{"compound": "CaF2-type nickel disilicide", "system": "platinum-for-silicon substitution, 1 in 32", "method": "HSE06", "remark": "doubtful", "DOS within ~0.4 eV of EF [states/eV per atom]": 0.205}
{"compound": "Ti4Si3Ge", "space_group": "P2/m", "system": "neutral titanium-on-silicon antisite (site 3 of 3), 32-atom cell", "method": "PBEsol", "DOS within ~0.4 eV of EF [states/eV per atom]": 0.664}
{"compound": "dicobalt boride (Co2B)", "space_group": "I4/mcm", "system": "tin-for-cobalt substitution, 1 in 16", "method": "r²SCAN", "DOS within ~0.4 eV of EF [states/eV per atom]": 0.611, "near-EF spin polarization [%]": -56.41, "total spin magnetic moment of the cell [μ_B]": 17.4, "largest atomic spin magnetic moment [μ_B]": 1.589}
{"compound": "BaInP", "space_group": "Pnma", "method": "HSE06", "DOS within ~0.4 eV of EF [states/eV per atom]": 0.124}